Calculated properties

TASK run on trigonal CsHgInCl6 [P312] (remark: doubtful) finished: mh* (harmonic average over directions) = 5.558 m_e